DFT results

1. (101) face of alpha-cristobalite SiO2 carrying 4.9 hydroxyls per square nanometre as single silanols, C atom (in C3H9O4Si; bonded to 3 H and Si) of the adsorbed product of the step O-SiMe2(OMe)* + O3 → O-SiMe(OMe)(OOOMe)* (earlier: SiMe2(OMe)2 binds at O-H and loses OMe as MeOH), at a coverage of 0.61/nm²: PBEsol ΔSCF on r2SCAN+rVV10 geometries (remark: its lab check passed, but had no case like this; the product may have lower forms) C 1s binding energy (referenced to the vacuum level of the adsorbate-free surface, calibrated to one measured line) 290.34 eV